Calculated properties

r2SCAN+rVV10 run on Sb2Te3/MoO3 heterobilayer (remark: unreliable, as it has next to no gap) finished: interlayer binding energy = 15.9 meV Å⁻², interfacial distance = 3.08 Å